Calculated properties

* bare AlN(10-10), band of the antisymmetric C-H stretch of CH3 bonded to N (4 modes per cell) at the reacting site after the step SiMe3(NMe2) → SiMe3* + NMe2*, 0.9 nm² surface cell: rev-vdW-DF2 (remark: not checked against measurements; the product may have lower forms) per-cell infrared absorption intensity for light polarized normal to the surface 88 km/mol
* monoclinic hafnia [P21/c], P replacing O, charge state 0, total spin 1/2, O site with CN = 3 (avg. O–Hf 2.08 Å), point group ≈ C1: PBEsol on HSE06 geometries (remark: this charge is never the stable one) N↑ − N↓ summed over all Hf atoms 0.11 electrons, N↑ − N↓ summed over all O atoms 0.33 electrons, N↑ − N↓ summed over all P atoms 0.56 electrons
* HfO2/nitrided-SiO2 gate stack on Si(001), model's only Si atom bonded to three N and one O in the amorphous SiO2 on the channel's lower face in a stack: PBEsol on HSE06 geometries (remark: atoms' shifts narrowly missed their lab check; one small model of the interface; the frozen core made Si's shifts 12% too large in test molecules; includes this model's interface dipole) initial-state Si 2p binding-energy shift (relative to the mean line inside the Si) 0.33 eV
* gaseous BMe(OH)⁻, singlet, anion of: hydroxo(methyl)boron: ωB97X-D3(BJ) zero point energy (ZPE) 1.416 eV, minimum harmonic frequency ω_min 86 cm⁻¹, maximum harmonic wavenumber ν̃_max 3955 cm⁻¹
* α-cristobalite SiO2(101) with 4.9 single silanols per nm², reaction O-SiMe3* + GaMe3 → O-GaMe2* + SiMe4 (inhibitor's displacement; following O-H* + SiMe3(NMe2) → O-SiMe3* + HNMe2; the grafted Si is bonded to one O of the surface), 1.63 nm² cell: r2SCAN+rVV10 zero-point vibrational contribution to the activation energy out of the adsorbed precursor state -0.01 eV, zero-point energy correction to the transition-state energy relative to the separated reactants 0.00 eV, change in zero-point energy on adsorption, before reaction 0.01 eV, zero-point vibrational contribution to the energy of reaction, from isolated reactants to isolated products 0.02 eV
* TiSi2 [Fddd], free-standing 0.64 nm thick (001) film, with a the shortest axis and c the longest, 3 atomic layers: r²SCAN (remark: not checked against measurements) excess energy with respect to bulk at 0 K 0.554 eV/atom, energy relative to bulk, normalised to the nominal surface area (T = 0 K) 2.03 J m-2
* amorphous Ga2O3, Ga atom (bonded to 5 O; to 4 O without the defect; 3.92 Å from the defect) at interstitial H (charge -1; as H on metal; nearest metals Ga at 1.6 Å, Ga at 1.9 Å, Ga at 2.8 Å, Ga at 2.9 Å and Ga at 2.9 Å): r²SCAN (remark: not checked against measurements; a learned potential made the glass; usually not the lowest form at this charge; without the cell's charged background, about 0.2 eV higher per unit of positive charge; with the core hole its sign may differ) initial-state ΔBE(Ga 1s) vs. the Ga mean in the defect-free film -0.34 eV, Ga 1s binding energy shift without final-state effects, relative to the same atom in the absence of the defect -0.59 eV
* IGZO [P2/m], F interstitial defect, Ga and Zn ordered in rows, charge 0, spin 1/2, about Cs symmetry, nucleus: Ga with 4 O at 1.81 to 1.86 Å, 1.81 Å from the atom with the most spin: PBEsol on HSE06 geometries (remark: the isotropic part lacks core polarization) ⁶⁹Ga isotropic hyperfine coupling -50.1 MHz, ⁶⁹Ga anisotropic hyperfine parameter b (A∥ = a + 2b) 1.90 MHz
* fluorine interstitial defect in amorphous In-Ga-Zn oxide of metal composition In:Ga:Zn = 1:4:1, site of a twofold-coordinated fluoride anion at charge -1, F–Ga and F–In distances of 1.94 and 2.32 Å respectively, Fermi energy at the conduction band edge, with respect to ½F2: DD-PBE0 (remark: a learned potential made the glass; not checked against measurements; one site in one model) formation energy at charge -1 -3.81 eV
* Al/F co-substituted tetragonal HfO2 of space group P42/nmc, with Al on 3.12% of cation sites and F on 1.56% of anion sites, fully relaxed, single Hf31AlO63F SQS: r2SCAN+rVV10 (remark: the tetragonal cell is distorted, and is tetragonal only on average; the atoms moved further after the cell was relaxed, which leaves some stress) effective coordination number of F 1.2, mean bond length at F sites 1.887 Å
* dissociation of adsorbed MoF4 into adsorbed MoF3 and F on Mo(110): harmonic transition-state theory on r2SCAN+rVV10//rev-vdW-DF2 (remark: the same calculation in rev-vdW-DF2 missed its lab check on barriers) 200 °C forward rate constant, log10(k/s⁻¹) 7.3, 300 °C forward rate constant, log10(k/s⁻¹) 8.3, 400 °C forward rate constant, log10(k/s⁻¹) 9.0, log10 of the site-normalized backward rate constant in s⁻¹ at unit coverages, 300 °C 7.4
* AlH2(acac) adsorbed on Cu(111), acac: acetylacetonate: detailed balance with unit sticking on optB88-vdW//rev-vdW-DF2 (remark: the same calculation in rev-vdW-DF2 missed its lab check on binding energies; some starts fell apart, so it may be short-lived) log₁₀ of the desorption rate coefficient in s⁻¹ at 200 °C 3.5, log₁₀ of the desorption rate coefficient in s⁻¹ at 300 °C 6.0, log₁₀ of the desorption rate coefficient in s⁻¹ at 400 °C 7.7
* D022 titanium trialuminide, cell and coordinates from the r²SCAN meta-GGA: HSE06 ρ₀λ product along a (constant mean free path approximation) 14.1 ×10⁻¹⁶ Ω m², ρ₀λ product along c (constant mean free path approximation) 15.2 ×10⁻¹⁶ Ω m², constant-mean-free-path ρλ (harmonic mean over the three principal axes) 14.4 ×10⁻¹⁶ Ω m²
* an extra Ca atom in amorphous Si4O5N2, charge +2, Fermi level at mid-gap, mean over cells' lowest sites: PBEsol on r2SCAN geometries (remark: not checked against measurements; a learned potential made the glass) solution energy with bulk calcium as the reference state -1.58 eV, solution energy (atomic Ca reference) -3.69 eV
* Si(111), with one H on each top Si atom, ordered monolayer of the alkyne C6H10 (Si-H* + R-C≡CH → Si-CH=CHR*, R = butyl): BEEF-vdW on rev-vdW-DF2 geometries (remark: not checked against measurements; a small difference, which magnifies errors) reaction energy per additional molecule as coverage goes from 3.13 to 3.91 nm⁻² (negative if favourable) -2.4 eV, reaction energy per additional molecule as coverage goes from 3.91 to 5.21 nm⁻² (negative if favourable) 0.0 eV
* gaseous As(OtBu)3: PBE0-D3(BJ) shortest center-to-ligand As-O distance 1.753 Å, longest As-O bond length, centre to ligand 1.798 Å, partial charge on the central As from IAO population analysis 1.21 e, QTAIM atomic charge q(As) at the central atom 1.80 e
* *C2H2 → *CHC + *H on the N/Ti-terminated TiN(100) facet: r2SCAN+rVV10//rev-vdW-DF2 (remark: the same calculation in rev-vdW-DF2 missed its lab check) forward barrier Ea,fwd, referenced to the adsorbed reactant 1.14 eV, apparent activation energy relative to the gas-phase reactant 0.27 eV
* HfZrO4 [Pc], Au on Hf's site, polar orthorhombic phase, Hf and Zr in alternate (001) planes, charge -3: r²SCAN (remark: such values missed their lab check, which had only other elements) initial-state Hf 4f core-level binding energy shift relative to the pristine crystal for an atom 3.8 Å from the defect center -0.67 eV, initial-state Zr 3d core-level binding energy shift relative to the pristine crystal for an atom 3.9 Å from the defect center -0.60 eV
* InIrLi2 [F-43m]: TASK (remark: not checked against measurements) resistivity–mean free path product, constant-λ approximation 11.9 ×10⁻¹⁶ Ω m²
* C at the asymmetric 52.2° grain boundary (3 -4 0)/(2 -11 10) (Σ75) in CsCl-type NiAl, lowest arrangement found, 3.25 solute atoms per nm²: r2SCAN + Landauer transport (remark: this method missed its lab check on pure metals' clean boundaries; the solute changed the boundary's structure; may not be converged) ΔRA relative to the clean boundary 0.119 fΩ m², specific resistance 0.841 fΩ m², mean electron reflectivity seen from the (3 -4 0) grain 46.2 %, mean electron reflectivity seen from the (2 -11 10) grain 46.7 %, areal Landauer conductance 0.5520 ×10¹⁵ S/m²
* (2×1)-reconstructed Si0.5Ge0.5(100) surface with each dimer atom terminated by one chlorine atom, etch step (*Ge)SiCl3 + *Ge-Cl → *Ge-*Ge + SiCl4(g), where the two that stay were already bonded before the step (SiCl4 leaving, with a neighbour's Cl; once the site has reacted with 2 HCl), four-coordinate Si site, Si-Cl = 2.03/2.03/2.04 Å and Si-Ge = 2.43 Å in the initial state, 2.43 Å bond dissociates, 1.22 nm² periodic cell: r2SCAN+rVV10 (remark: this method missed its lab check on barriers; includes the strain of a crowded layer; one random arrangement of the alloy) ΔE‡ 1.16 eV
* gas-phase dissociative electron attachment e⁻ + EtPO3H2 → PO(OH)2⁻ + C2H5, parent molecule: ethylphosphonic acid: B2GP-PLYP-D3(BJ)//ωB97X-D3(BJ) (remark: not checked against measurements) thermochemical threshold at 0 K 1.47 eV
* the gas-phase reaction SiF3(OSiH3) → SiF3 + OSiH3: ωB97M-V//PBE0-D3(BJ) (remark: not checked against measurements) ΔH_diss(298 K) of the bond 599.8 kJ mol⁻¹, ΔrG (298 K, 1 bar) 554 kJ mol⁻¹, ΔrG (500 K, 1 bar) 520 kJ mol⁻¹, ΔrG (700 K, 1 bar) 486 kJ mol⁻¹
* gas-phase dissociative ionization e⁻ + BBr3(thf) → BBr2(thf)⁺ + Br + 2 e⁻, thf: tetrahydrofuran: ωB97M-V//ωB97X-D3(BJ) (remark: not checked against measurements) thermochemical threshold at 0 K 9.04 eV